| Compound | Space group | Functional | Average volume per atom [Å³ per atom] |
|---|---|---|---|
| hexagonal Na₃Ca₃P₂Sb | P6̄2m | DFT (PBEsol) | 24.1 |
| rhombohedral In₃Al₄As₇ | R3m | SOGGA11 | 25.2 |